Calculated properties

- monolayer HfS2 supported by a polar CuInP2Se6 monolayer, √3×√3 on 1×1 cells, rotated by 30°, the polar layer strained to fit, as the polar layer's dipole switches from away from HfS2 to toward it: rev-vdW-DF2 with spin-orbit coupling (remark: not checked against measurements; rough, as the gap is nearly or fully closed) VBO change (HfS2 edge minus polar-layer edge) -0.263 eV, shift in CB offset, HfS2 edge minus polar-layer edge -0.282 eV, mean electrostatic potential shift Δφ at the atoms of HfS2 minus that at the atoms of the polar layer 0.272 V